Calculated properties

compound & system & functional & remark & partial charge of the attacked tin from Bader analysis [e] & QTAIM charge of the leaving O atom [e] & QTAIM charge of the molecule's N atom [e] & q$_{Bader}$(transferred H) [e] \\
\hline
amorphous ZnSnO3 & reaction Sn-O + NH3 → Sn-NH2 + H-O of one molecule with one Sn-O bond, at one 1.96 Å bond picked for a low transition state, with the attacked Sn bonded to 5 O, and the leaving O to 1 Sn and 2 Zn at angles of 110° and 112° to the bond, with the molecule beside it, before it reacts & r²SCAN+rVV10 & a learned potential made the glass; other bonds change too & 2.50 & -1.29 & -1.36 & 0.45 \\
amorphous SnO2 & reaction Sn-O + NH3 → Sn-NH2 + H-O of one molecule with one Sn-O bond, at one 2.06 Å bond picked as typical, with the attacked Sn bonded to 5 O, and the leaving O to 3 Sn at angles of 119° and 131° to the bond, at the transition state & r²SCAN+rVV10 & a learned potential made the glass; other bonds change too & 2.51 & -1.30 & -1.48 & 0.60 \\